DFT results

Formula; Space group; Functional; Mean first-shell distance ⟨R⟩ for the Ga site [Å]
La₄Zn₄InGa₃; Pm, monoclinic; r2SCAN meta-GGA; 3.023
Ga2O3; C2/m; GGA-PBEsol; 2.184